First-principles data

| Compound | Case | Method | IAO net charge q(Te) [e] | Average IAO charge per F ligand [e] | Average OH ligand charge (IAO) [e] | Intrinsic atomic orbital (IAO) partial charge of the oxo ligand [e] | net atomic charge of the most positive H from IAO population analysis [e] |
|---|---|---|---|---|---|---|---|
| [TeOF3(OH)2]− in water | six-coordinate octahedral, total spin 0 | ωB97M-V/SMD//B3LYP-D4 with no outer waters | 2.90 | -0.63 | -0.46 | -1.08 | 0.419 |